Computed values

crystal, space group, system, functional, remark, result, measured
Sn₃S₄Se₂, "P3m1, No. 156", -, DFT (LDA), -, average electron effective mass 0.30 m0, -
GdAu₃In₃, "Pmmn, No. 59", -, PBE+U, -, average volume per atom 23.3 Å3/atom, -
MnFePd3Ni3, P4mm, -, rSCAN, -, net magnetic moment μ 1.27 μB/atom, -
Sr2TiSnO6, P4/mmm, -, DFT (LDA), -, unit-cell parameter a 3.949 angstrom; length of lattice vector c 7.865 angstrom; crystallographic density Dx 5.928 g/cc; average nearest-neighbor distance ⟨dNN⟩ 2.102 angstrom, -
ordered Cd₀.₅Zn₀.₅SiO₃, "R3, No. 146", "+3% uniaxial strain along [1-100], other dimensions held", DFT-PBE, doubtful, directionally averaged hole effective mass (harmonic mean) 2.198 m0, -
NbWS2Te2, P3m1, -1.5% uniaxial strain along [11-20], PBE+D3(BJ), -, unit-cell parameter a 3.380 angstrom; length of lattice vector c 12.90 angstrom; crystallographic density Dx 7.827 g/cc; average nearest-neighbor distance ⟨dNN⟩ 2.536 angstrom; shortest Te–neighbor distance in the first coordination shell 2.717 angstrom; longest Te bond length in the first coordination shell 2.785 angstrom, -
wurtzite ZnO, P63mc, -, DFT (LDA), -, average electron effective mass 0.15 m0, electron mass 0.27 m_e (wurtzite)
hafnium germanate, "Cmmm, No. 65", -, vdW-DF-cx, -, directionally averaged hole effective mass (harmonic mean) 1.697 m0, -
Ta₂W₃Ge₂Si₈, "Fmm2, No. 42", +2% biaxial strain in the (001) plane, optB88-vdW, -, density of states N(E) averaged over approximately EF ± 0.4 eV 0.261 states/eV per atom, -
ordered In₀.₅Ga₀.₅Sb, "P3m1, No. 156", -, DFT-PBEsol, without LO-TO splitting, highest optical phonon frequency at Γ 205 cm^-1, -
InGa3Al2N6, R3, +1.5% biaxial strain in the (0001) plane, DFT (LDA), -, directionally averaged hole effective mass (harmonic mean) 0.492 m0, -
YbZnS₂, "R-3m, No. 166", at 4 GPa, DFT-PBE, -, unit-cell parameter a 3.771 angstrom; length of lattice vector c 18.01 angstrom; crystallographic density Dx 6.793 g/cc; average nearest-neighbor distance ⟨dNN⟩ 2.604 angstrom; shortest Zn–neighbor distance in the first coordination shell 2.561 angstrom; longest Zn bond length in the first coordination shell 2.561 angstrom, -